Computed values

InGaO<sub>3</sub> in Pnma by HSE06 hybrid DFT -> calculated smallest direct gap 3.039 eV [measured: InGaO3 (β-Ga2O3 type, C2/m): band gap 3.3 eV (approximate)]
orthorhombic silicon diselenide by DFT-LDA -> calculated smallest direct gap 1.787 eV
ordered Hf<sub>0.5</sub>Zr<sub>0.5</sub>O<sub>2</sub> in P-4m2 by GW (G0W0@PBE) -> calculated smallest direct gap 6.015 eV
hexagonal lithium iodate, +3% axial strain in the [0001] direction by GW (G0W0@PBE) -> calculated smallest direct gap 5.341 eV
SnC (tin carbide) in P6<sub>3</sub>mc by r2SCAN meta-GGA -> calculated smallest direct gap 1.157 eV
rhombohedral BaTiO3 in R3m, -2% uniaxial strain along [0001] by GW (G0W0@LDA) -> calculated smallest direct gap 4.548 eV [measured: unstrained BaTiO3 (tetragonal, P4mm): smallest direct gap 3.13 eV (single crystal, 298 K, from k^2 extrapolation, optical absorption edge)]
YLaSiGeO<sub>7</sub> in P1, (010)-plane biaxial strain: +3.6% by HSE06 hybrid DFT -> calculated smallest direct gap 6.015 eV
La<sub>3</sub>NbO<sub>7</sub> in Cmcm, -2.4% axial strain in the [100] direction by HSE06@PBE -> calculated smallest direct gap 4.872 eV